Calculated properties

Ca3Al2As4 in C2/c, 300 K
functional: r2SCAN meta-GGA
lattice thermal conductivity within one 100 nm grain (a): 1.5 W/(m K)
lattice thermal conductivity within one 100 nm grain (b): 1.8 W/(m K)
lattice thermal conductivity within one 100 nm grain (c): 1.5 W/(m K)